compound & system & functional & remark & ground-state q$_{Bader}$(O) [e] & Bader charge of O with the core hole (hole charge included) [e] \\
\hline
hydroxylated α-cristobalite SiO$_2$(101) (single silanols, 4.9 OH/nm²) & surface O atom (bonded to Si, and to Mo of the adsorbate; 0.4 Å below the adsorbate-free surface's top heavy atom) beside the adsorbed product of the step O-H* + MoCl5 → O-MoCl4* + HCl, surface coverage 0.61 nm⁻² & r2SCAN on r2SCAN+rVV10 geometries & the product may have lower forms & -1.21 & -0.77 \\